| Formula | Symmetry | Case | Theory | Remark | Result |
|---|---|---|---|---|---|
| LaNi4B(10-11) surface | P6/mmm | terminated by half a plane of La over Ni | r²SCAN | - | vacuum work function 3.37 eV |
| InGaZnO4 | P2/m | N on O's site next to interstitial F, an ordered alloy | HSE06 | N_O–F_i(+2) can rearrange into a lower defect; N_O–F_i can rearrange into a lower defect; N_O(+5) may not be converged; F_i can rearrange into a lower defect | E_b (isolated defects minus complex) for p-type limit, E_F = E_v -1.64 eV |
| PtGe2Te2S2 | C2/m | - | HSE06 | - | theoretical single-layer band gap 1.51 eV |
| In2VCl2F2 | C2/m | - | HSE06 | - | theoretical single-layer band gap 2.35 eV |
| AsO2(001) surface | Pnma | terminated by 2 O (out of AsO2) over As, As (out of AsO2), 2 O, 2 O, AsO2, As, As and AsO2, from the bulk band edges | HSE06 | - | VBM depth below vacuum 8.41 eV |
| SrAgZn(110) surface | Imm2 | terminated by half a plane of Sr over Ag | r²SCAN | - | average surface energy 0.77 J/m2; directionally averaged mean tensile surface stress f 0.4 N/m |
| α-quartz GeO2 | P3121 | nitrogen substitutional on oxygen (NO) | HSE06 | - | magnetic moment (q = +1) 2 μB; magnetic moment (q = 0) 1 μB; magnetic moment (q = -1) 0 μB |
| HgCd2S3 | Cmc21 | fluorine substitutional on sulfur (FS), Wyck. 4a, frac. coords. 0 0.17 0.62, most defect-favoring growth limit | r2SCAN+rVV10 with HSE06 band edges | - | formation energy with the Fermi level at midgap 0.63 eV |
| Bi2Te2.667Se0.333 | R-3m | random-alloy phase | r2SCAN+rVV10 | - | mixing enthalpy ΔH_mix 4.7 meV/atom; Ω (regular solution model) 0.079 eV per shared site; crystal density 7.58 g/cm^3; deviation from Vegard's law, (V − V_Vegard)/V_Vegard 0.1 % |
| MgO | - | interstitial nickel atom (Ni(i)) | DD-RSH-CAM | - | luminescence band width at 300 K for capture of an electron by the defect with charge +2 0.88 eV |
| Hf2TiS6 | C2/m | fluorine substitutional on sulfur (FS), on the 4i (0.37, 0, 0.98) site | HSE06 | further charges may be stable | trap level E_t − E_v (+/0) 0.85 eV; trap depth E_c − E_t (+/0) 0.46 eV |
| MgHg2Se3 | Imm2 | nickel substitutional on magnesium (NiMg) | r2SCAN+rVV10 with HSE06 band edges | - | luminescence band width at 300 K for capture of an electron by the defect with charge +1 0.28 eV |
| antifluorite K2PtCl6 | Fm-3m | O on Cl's site | HSE06 | - | trap level E_t − E_v (+/0) 0.31 eV; trap depth E_c − E_t (+/0) 2.76 eV; trap level E_t − E_v (0/-) 2.91 eV; trap depth E_c − E_t (0/-) 0.16 eV |
| Sr5Al2Sb6 | Pnma | Te on Sb's site, site 8d at 0.17 0.56 0.17, in the growth that favours it most | r2SCAN+rVV10 with HSE06 band edges | further charges may be stable | E_f(q = +1, E_F = E_VBM) 0.56 eV |
| C2H2AgClN2S2(010) surface | P212121 | terminated by H (out of NH) over Cl, S, AgC, N (out of NH) and C | r2SCAN+rVV10 | - | surface energy per unit area 0.30 J/m2 |
| olivine FePO4(110) surface | Pnma | terminated by O over O, P, half a plane of O, Fe, half a plane of O, O, O and P | r2SCAN+U | - | outward relaxation of surface O atoms relative to the slab center -0.24 Å |